Simulation summary

NbAu7 (Fm-3m) by DFT-r2SCAN (remark: doubtful: a missing or small moment may come from starting with too little spin, or none) → density of states within about 0.2 eV of the Fermi level 1.037 states/eV per atom
Nb3GaC2 (P63/mmc), on the lattice of W3GaC2 by r2SCAN-L → density of states within about 0.4 eV of the Fermi level 0.284 states/eV per atom
Mg₂V₃O₈ (C2/m), (001) biaxial strain, ε = +3% by DFT-HSE06 → largest spin moment on one atom 0.988 μB, energy relative to the unstrained cell 11.96 meV/atom, mean in-plane stress, positive in tension 6.152 GPa
C18H16N2O4 (P-1) by HSE06+D3 (remark: doubtful) → mean electron mass 2.94 electron masses